Computed values

r2SCAN+rVV10 gives the ligand transfer F* + Zn(CH3)2 → CH3* + ZnF(CH3), which hands CH3 to a top Hf atom (originally bonded to 5 F and 3 O) on F-covered monoclinic HfO₂(-111), 18.3 F atoms/nm² (lateral cell area of 1.31 nm²) (remark: the starting site has a lower form; the surface is metastable, as it has a lower form) a q_Bader(Hf, reacting atom) at the TS of 2.74 e, a q_Bader(F, reacting atom) at the TS of -0.73 e, a q_Bader(Zn, reacting atom) at the TS of 1.04 e and a q_Bader(C, reacting atom) at the TS of -0.55 e.